Computed values

## Mn4 Ti1 W1 (F4̄3m), neutral vacancy on the Ti sublattice, 24-site supercell
r2SCAN results
average outward movement of the atoms coordinating the defect site: -0.057 Å
maximum displacement of a host atom from its unrelaxed position: 0.118 Å

## Al5 Ti2 (P1̄), neutral Al antisite on the Ti site, 28-site supercell
r2SCAN results
average outward movement of the atoms coordinating the defect site: 0.012 Å
maximum displacement of a host atom from its unrelaxed position: 0.051 Å

## Cu4 Ga1 La2 Zn3 (P4̄m2), neutral vacancy on the Zn sublattice (4-fold site), 30-site supercell
r2SCAN results
average outward movement of the atoms coordinating the defect site: -0.028 Å
maximum displacement of a host atom from its unrelaxed position: 0.167 Å

## Zr4C3O (Cmmm), neutral C vacancy (site 2 of 2), 32-atom cell
r2SCAN results
average outward movement of the atoms coordinating the defect site: 0.083 Å
maximum displacement of a host atom from its unrelaxed position: 0.109 Å

## Ba3Fe2BiO9 (P-3m1), neutral Fe vacancy, 30-atom cell
r2SCAN results
average outward movement of the atoms coordinating the defect site: 0.214 Å
maximum displacement of a host atom from its unrelaxed position: 0.299 Å

## Hf4TiCN4 (I4/m), neutral N vacancy, 30-atom cell
r2SCAN results
average outward movement of the atoms coordinating the defect site: 0.051 Å
maximum displacement of a host atom from its unrelaxed position: 0.111 Å

## Al6 Co1 Ni3 Ru2 (P3m1), neutral Al antisite on the Ru site (next to 8 Al, 3 Ni and 3 Ru), 48-site supercell
r2SCAN results
average outward movement of the atoms coordinating the defect site: 0.023 Å
maximum displacement of a host atom from its unrelaxed position: 0.186 Å

## Al6 As5 Sb1 (Pmm2), neutral vacancy on the Al sublattice (site 3 of 4), 72-site supercell
r2SCAN results
average outward movement of the atoms coordinating the defect site: -0.069 Å
maximum displacement of a host atom from its unrelaxed position: 0.128 Å